Computed values

r²SCAN+rVV10 gives rhombohedral CdPbTe2 (R-3m, #166) (-1.5% isotropic strain within the (0001) plane) a theoretical band gap of 0.00 eV.
LDA predicts that tetragonal HfPbO2S (P4/mmm, #123) has a theoretical band gap of 1.33 eV.